DFT results

Q: What does PBE0-D3(BJ)//ωB97X-D3(BJ) give for the gas-phase dissociation SnMe2(OMe) → SnMe2 + OCH3 (remark: not checked against measurements)?
A: The BDE(0 K) is 2.16 eV.

Task: estimate the r2SCAN result for HfO$_{2}$:Ti (Pca2₁, Ti on 6.25% of cation sites) (film orientation (111), -1% biaxial strain, single quasi-random Hf$_{30}$Ti$_{2}$O$_{64}$ supercell, lowest unconstrained path located for switching 32 formula units) (remark: not checked against measurements).
Answer: transition-state energy for polarization switching, relative to the initial polar state 38.4 meV per formula unit